First-principles data

DFT-r2SCAN predicts that monoclinic SnSc$_2$GeO$_7$ in Cm, No. 8 has a volume of 13.3 Å³/atom. optPBE-vdW predicts that orthorhombic ZrSe$_5$ in Cmcm, No. 63 (under uniaxial strain of -1.6% in the [001] direction) has a volume of 27.3 Å³/atom. DFT-HSE06 predicts that HfTi2Ir9 in P-3m1 (remark: doubtful: it includes the strain energy of another functional's geometry) has an energy of mixing from TiIr3 and HfIr3 in the Pm-3m structure of 10.86 meV/atom. rev-vdW-DF2 predicts that trigonal InPdAu$_2$Cu in P3m1, No. 156 has a density of states within about 0.2 eV of the Fermi level of 0.415 states/eV per atom. AFQMC predicts that Ba2I3Br in P-4m2 has a cohesive energy of 3.764 eV/atom. MACE-MPA-0 (machine-learned potential) gives rhombohedral lanthanum aluminum oxide in R-3c, No. 167 a formation energy of -3.47 eV/atom. In the lab, it shows a formation enthalpy of -3588 kJ/mol for La2Al2O6 (298 K). HSE06+D3(BJ) gives rhombohedral CB$_4$Cl$_6$O in R3m, No. 160 (4.5 GPa) a calculated band gap of 5.11 eV. r2SCAN+D3(BJ)-ATM predicts that tetragonal Au$_4$SrBaO$_4$ in I-4m2, No. 119 has a mean electronic relative permittivity of 6.079 and a long-wavelength refractive index (mean over directions) of 2.466. PET-OMAD-S (machine-learned potential) predicts that orthorhombic SnCu$_2$Te$_3$ in Imm2, No. 44 ((010) plane strained biaxially by +2%) has an energy relative to the unstrained cell of 6.045 meV/atom and a mean in-plane stress, positive in tension of 1.691 GPa. MEAM (force field) predicts that orthorhombic Ni$_5$Mn in Cmmm, No. 65 (sheared by +2.25% between the [100] and [010] axes) has a lowest optical phonon at the zone centre (negative if imaginary) of 179.9 cm⁻¹. DFT (LDA) gives β-cobalt aluminide a volume of 10.9 Å³/atom. DFT-r2SCAN predicts that rhombohedral LaCsS$_2$ in R3m, No. 160 has a lattice constant a of 4.319 Å, a lattice constant c of 24.49 Å, a density of 4.230 g/cm³, a mean distance to the nearest neighbour of 3.075 Å and a mean distance from La to its 6 nearest neighbours of 2.926 Å.